Calculated properties

formula & symmetry & system & functional & work function [eV] \\
\hline
(100)-oriented orthorhombic LaZrCu surface & Cmcm & film 10.1 angstroms in thickness & vdW-DF & 2.70 \\